Simulation summary

1. Ta₂NbSi₆ in C222: PBE density of states within about 0.4 eV of the Fermi level 0.314 states/eV per atom
2. WMoAl10 in P312, Si substituting for Al (site 2 of 5), 1 in 30: PBEsol density of states within about 0.4 eV of the Fermi level 0.203 states/eV per atom